First-principles data

Sn₆Au₃Ba₂ (P6̄2m) / r2SCAN / maximum ρλ over the transport axes 40.8 ×10⁻¹⁶ Ω m²
MnBaCl₄ (I4₁/amd) / r2SCAN+U+rVV10 / TN 2.5 K / MFA critical temperature Tc 3.3 K / θCW -3.3 K / bandwidth of the spin-wave dispersion 0.34 meV / fastest spin-wave speed 0.29 km s⁻¹ / lowest spin-wave speed c_min 0.17 km s⁻¹
RbSrCl3 (Pnma) / r2SCAN+rVV10 / density of states effective mass for electrons 0.42 m_0 / electron effective density of states (Nc) at 300 K 6.9e+18 per cm³ / CB1–CB2 separation 0.86 eV / mh* 14 m_0 / valence-band density-of-states effective mass 12 m_0 / valence-band effective DOS at 300 K 1.1e+21 per cm³
SnRh₄Y₃ (R3̄m) / r2SCAN / unscreened Drude plasma energy 3.57 eV / minimum Drude plasma frequency over polarization directions 3.50 eV / lowest plasmon energy 12.23 eV / solar energy absorption of an opaque layer 45 % / visible light transmittance of a 10 nm film 39 % / width of the hyperbolic frequency range 0.00 eV
Li₅NI₂ (Immm) / r2SCAN / cell volume per atom 20.4 Å³/atom
Ta₂BaK₂O₇ (I4/mmm) / HSE06 / calculated bandgap 3.58 eV
Al₄Au₃PdBa₂ (P4̄m2) / r2SCAN / density of states at the Fermi level with spin-orbit coupling 0.54 per eV per atom
C5H12ClN (P21/c) / HSE06 / calculated smallest direct band-gap energy Eg,dir 5.93 eV / calculated electronic band gap Eg with SOC included 5.93 eV
AuPd₃Ti₂ (P4mm) / r2SCAN / interband part of Im ε(ω) at a photon energy of 0.5 eV 37 / interband part of Im ε(ω) at a photon energy of 0.75 eV 18 / interband part of Im ε(ω) at a photon energy of 1 eV 15 / interband part of Im ε(ω) at a photon energy of 1.25 eV 15 / interband part of Im ε(ω) at a photon energy of 1.5 eV 14 / interband part of Im ε(ω) at a photon energy of 2 eV 21
NaTl₃Nb₄O₁₇P₂ (Ama2) / HSE06 / calculated smallest direct band-gap energy Eg,dir 3.73 eV / calculated electronic band gap Eg with SOC included 3.72 eV / calculated lowest direct energy gap with spin–orbit effects 3.72 eV
Fe₄NiMgO₈ (C2/m) / r2SCAN+U / m* of holes at 7° from the a-axis 1.1 m_0 / mh* (∥ b) 1.3 m_0 / hole effective mass mh* at 7° from the (001) normal 3.0 m_0
ScYO₂S (P2₁/m) / r2SCAN / second-order elastic constant C44 71.9 GPa / second-order elastic constant C55 39.5 GPa / second-order elastic constant C66 25.9 GPa / second-order elastic constant C15 33.3 GPa / second-order elastic constant C25 20.2 GPa / second-order elastic constant C35 7.1 GPa